Computed values

r²SCAN run on non-crystalline In-Ga oxide of metal composition In:Ga = 2:1, In atom (bonded to 5 O; 3.69 Å from the defect) at interstitial H (charge -1; as H on metal; nearest metals In at 1.8 Å, In at 1.8 Å, Ga at 3.0 Å, Ga at 3.1 Å and In at 3.3 Å) (remark: not checked against measurements; a learned potential made the glass; usually not the lowest form at this charge; without the cell's charged background, about 0.2 eV higher per unit of positive charge; with the core hole its sign may differ) finished: initial-state indium 1s core-electron binding energy minus its mean value in the film without defects = -0.01 eV, In 1s binding energy shift without final-state effects, relative to the same atom in the absence of the defect = -0.02 eV
LAK on r2SCAN geometries run on MgZnO2 (Pmc21) with Ce on 12.5% of the Mg sites (2.6×10²¹ cm⁻³), ordered alloy, periodic array of neutral dopants, at the undoped r2SCAN lattice, no spin-orbit coupling (remark: the same calculation in HSE06 missed its lab check) finished: Burstein–Moss shift of the undoped host at the same electron concentration in the rigid-band approximation = 1.577 eV, rigid-band conductivity effective mass of the pure host at the same free-electron density = 0.596 m_0, rigid-band unscreened plasma energy of the pristine host at equal electron density = 2.47 eV